Q: What does HSE give for the (100) facet of tetragonal NiRhMg$_{4}$ (I422) (t$_{film}$ = 12.4 Å) (remark: doubtful: it includes the strain energy of another functional's geometry)?
A: The specific surface energy is 1.43 J/m2.

Q: What does rSCAN give for a neutral W-on-Mo antisite in rhombohedral ordered ZrW$_{0.5}$Mo$_{1.5}$ (R-3m) (24 atoms per supercell, pure elements as reference)?
A: The E$_{f}$ is 0.00 eV.

Task: estimate the r²SCAN result for the (110) facet of orthorhombic Pd$_{3}$Fr$_{2}$Te$_{4}$ (Fmmm) (t$_{film}$ = 11.9 Å).
Answer: specific surface energy 0.55 J/m2

Q: What does r²SCAN give for the (110) surface of TiIrCoSi (F-43m) (4.2 Å film) (remark: not the ground state)?
A: The avg. NN distance r$_{NN}$ is 2.434 angstrom, the z$_{max}$ − z$_{min}$ of the slab's atomic positions is 2.353 angstrom and the shortest interatomic distance is 2.419 angstrom.

Q: What does SevenNet-0 (machine-learned potential) give for a neutral vacancy on the Pt sublattice (site 3 of 5) in tetragonal Pt$_{12}$MnTi$_{3}$ (P4/mmm) (32 atoms per supercell, pure elements as reference)?
A: The E$_{f}$ is 1.23 eV.

Task: estimate the GGA-PBEsol result for the (001) facet of cubic Al$_{12}$Cr (Im-3) (t$_{film}$ = 3.7 Å).
Answer: density of electronic states g(E) within roughly 0.2 eV on either side of the Fermi level 0.619 states/eV per atom, DOS spin polarization near E$_{F}$ -24.46 % and maximum spin magnetic moment on a single atom 2.550 μB

Q: What does GGA-PBEsol give for orthorhombic Ga$_{3}$Fe$_{5}$ (Cmmm)?
A: The calculated band-gap energy is 0.00 eV.

Task: estimate the LDA result for a Pb atom occupying an In lattice site (next to 1 As and 3 P) in monoclinic GaIn$_{2}$P$_{2}$As (Cm) (substituted fraction x = 1/12).
Answer: calculated energy of the lowest unoccupied state relative to the highest occupied state 0.000 eV